DFT results

r2SCAN+rVV10 run on K2MgI2Br2 (space group C2/m, #12) finished: electron density-of-states effective mass = 0.33 m0, NC (300 K) = 4.8e+18 cm^-3, ΔE to next CB = 1.20 eV, hole eff. mass = 1.5 m0, hole DOS effective mass = 5.1 m0, 300 K effective density of valence-band states NV = 2.9e+20 cm^-3